Computed values

1. indium gallium zinc oxide (InGaZnO₄) [P2/m], F at the O position paired with Li at the Zn position, Ga and Zn ordered in rows, charge +2, spin 1, on the O site with 3 In and 1 Zn at a mean 2.12 Å, about C1 symmetry, nucleus: In with 6 O at 2.14 to 2.23 Å, 4.56 Å from the atom with the most spin: HSE06 hybrid DFT (remark: the isotropic part lacks core polarization) smallest-magnitude principal component of the indium-115 hyperfine interaction -14.3 MHz, indium-115 hyperfine tensor eigenvalue with the second-largest absolute value -14.8 MHz, largest-magnitude principal value of the ¹¹⁵In hyperfine tensor -15.2 MHz
2. two-atom system of uncharged F and Na in free space, lowest state found, E(AB) − E(A) − E(B): scalar-relativistic ωB97M-V (remark: not checked against measurements) interatomic potential at 0.1 Å 7569.0 eV, interatomic potential at 0.125 Å 5309.5 eV, interatomic potential at 0.15 Å 3917.1 eV, interatomic potential at 0.2 Å 2367.6 eV, interatomic potential at 0.25 Å 1549.1 eV, interatomic potential at 0.3 Å 1047.2 eV
3. N_O with added F near the a-Al₂O₃/a-InGaZnO₄ interface, 6.5 Å deep in a-InGaZnO₄, measured from interface 1: HSE06 hybrid DFT (remark: one site in one model; includes a wider rearrangement of the stack; an unsure charge correction; its depth differs with its charge; not checked against measurements) Eb (positive if bound) vs. interstitial F 6.3 Å into amorphous InGaZnO₄, EF at the valence band maximum of amorphous InGaZnO₄ 1.27 eV, binding energy versus interstitial F 6.3 Å into amorphous InGaZnO₄, positive if bound, EF at the center of the a-InGaZnO₄ band gap 2.09 eV
4. α-cristobalite SiO₂(101) at a coverage of 4.9 NH₂ nm⁻², band of the symmetric C-H stretch of CH3 bonded to C (3 modes per cell) at the reacting site after the step N-H* + Hf(NEtMe)4 → N-Hf(NEtMe)3* + HNEtMe, computational cell 1.6 nm² in area: rev-vdW-DF2 (remark: one of several forms of this termination; the product may have lower forms) average interatomic distance in the bonds that stretch 1.103 Å
5. Pca2_1 HfO₂:(Y,Si) with 6.25% Y and 3.12% Si on the cation sublattice and 1.56% charge-compensating V_O on the O sublattice, relaxed lattice parameters and positions (zero stress), one Hf₂₉Y₂SiO₆₃ SQS, no configurational averaging: r2SCAN+rVV10 effective coordination number of yttrium 6.7, average first-shell bond length of Y 2.258 Å, effective coordination number of hafnium 6.6, average first-shell bond length of Hf 2.125 Å, effective coordination number of silicon 4.0, average first-shell bond length of Si 1.678 Å
6. gas-phase ion-pair formation e⁻ + BH(OtBu) → B(OtBu)⁺ (as loosely held pieces) + H⁻ + e⁻: PBE0-D3(BJ)//ωB97X-D3(BJ) (remark: not checked against measurements) thermochemical threshold at 0 K 9.91 eV
7. non-crystalline In–Ga–Zn oxide with [In]:[Ga]:[Zn] = 4:2:3, O atom (bonded to 1 In, 1 Ga and 1 Zn; 3.42 Å from the defect) at interstitial H (charge +1; as a hydroxyl; nearest metals Zn at 2.3 Å, Zn at 2.6 Å, Zn at 2.7 Å, In at 2.8 Å and In at 2.8 Å): r2SCAN meta-GGA (remark: such values missed their lab check; a learned potential made the glass) C_Q(¹⁷O) 5.00 MHz, asymmetry ηQ of the quadrupole coupling tensor 0.72
8. CH₃CHCH₂_ads on ruthenium (101̄1): RPBE//rev-vdW-DF2 (remark: the same calculation in rev-vdW-DF2 missed its lab check) adsorbate binding energy (negative = attractive) -0.57 eV, formation energy with CH₄(g) and H₂(g) as reference states 2.47 eV
9. gallium zinc oxide (amorphous, 1 Ga per 2 Zn), O atom (bonded to 1 Ga and 3 Zn; 2.72 Å from the defect) at an O vacancy holding one H (charge -1; as H on metal; the missing O was bonded to 2 Ga and 1 Zn; nearest metals Ga at 1.6 Å, Ga at 1.7 Å, Zn at 2.1 Å, Zn at 2.6 Å and Zn at 3.5 Å): LAK on r2SCAN geometries (remark: such values missed their lab check; a learned potential made the glass; metals trap two of the electrons, and in HSE06 such forms are almost never as stable as charge +1) C_Q(¹⁷O) 3.80 MHz
10. HN(CH₃)₂ surface species on a NiSi₂(111) slab with silicon termination: RPBE//rev-vdW-DF2 (remark: the same calculation in rev-vdW-DF2 missed its lab check) adsorbate binding energy (negative = attractive) -0.39 eV, ΔE_form with CH₄, NH₃ and H₂ gases as the energy reference 1.80 eV
11. third intermediate in the aqueous cleavage of the Si-N bond of Si(NH2)2(OH)-NHSiH3 (a cluster model of silicon nitride) by HF, 3 further explicit waters, etchant at 1 mol/L, associative path; at this point: adduct: B3LYP-D4/C-PCM r(Si–N_leaving) 1.735 Å
12. O-covered Ir(111) (0.25 ML, fcc sites, 2×2), Si atom (in CH3Cl2Si; bonded to C and 2 Cl, and to O of the surface) of reacted SiMeCl3 (split into CH3Cl2Si (on Ir and O) and Cl (on Ir)), 0.98 nm⁻² coverage: r2SCAN ΔSCF on r2SCAN+rVV10 geometries (remark: its lab check passed, but had no case like this; other products may be lower) Si 2p3/2 core-level binding energy (CLBE, Fermi-level reference, aligned to one measured peak) 101.39 eV